compound	space group	case	functional	remark	result
tetragonal Rh$_3$Co$_2$	I4/mmm	-	optB88-vdW	-	DOS within ~0.4 eV of E$_F$ 1.555 states/eV per atom; spin polarization near E$_F$ -2.90 %; maximum spin magnetic moment on a single atom 1.281 Bohr magnetons
orthorhombic ordered Ga$_{0.5}$Al$_{1.5}$NAs	Cmm2	-	r2SCAN+D3(BJ)+SOC	-	formation energy -0.6 eV atom⁻¹
orthorhombic CoNi$_5$	Cmmm	-	PET-OMat-S (machine-learned potential)	-	bulk elastic modulus 197 GPa
orthorhombic AuC$_2$N$_3$	Cmcm	-	HSE06+D3	-	theoretical minimum vertical band gap 3.817 eV
monoclinic ordered In$_{1.5}$Ga$_{0.5}$NSb	Cm	-	DFT-HSE06	-	volume per atom 22 A^3/atom
rhombohedral RbRhSe$_2$	R3m	-	rev-vdW-DF2	-	formation energy -0.7 eV atom⁻¹
orthorhombic Si$_2$CGe	Pmn2$_1$	-1.2% uniaxial strain along [010]	DFT (LDA)	-	theoretical VBM–CBM gap 0.0 eV
trigonal Bi$_2$STeI$_2$	P3m1	-	optPBE-vdW	without LO-TO splitting	highest-frequency Γ mode without LO–TO splitting 214 cm⁻¹
orthorhombic ordered Hg$_{0.4}$Zn$_{0.6}$S$_{0.8}$Se$_{0.2}$	Imm2	on the lattice of Cd2Zn3S4Se	rev-vdW-DF2	-	theoretical minimum vertical band gap 0.385 eV
BaSrScNbO6	Cm	-	DFT-PBEsol	-	volume per atom 13 A^3/atom
V2AlC	R-3m	-	WC	doubtful: it includes the strain energy of another functional's geometry	energy difference ΔE with respect to the P63/mmc phase 91.04 meV per atom
tetragonal Au$_4$SnSb	P4mm	-	PET-MAD-S 1.6 (machine-learned potential)	-	volume per atom 21 A^3/atom